Computed values

Crystal  Case  Theory  Remark  Shear domain wall thickness in the FK model [nm]
bilayer of BiTeBr (Te-Bi-Br from the bottom) on BiTeBr (Br-Bi-Te from the bottom) sliding from AcB CaB to AcB AbC stacking  sites labeled bottom to top, uppercase for anions and lowercase for cations  optB86b-vdW  the same calculation in r2SCAN+rVV10 missed its lab check; sensitive to the choice of valence shells  2.46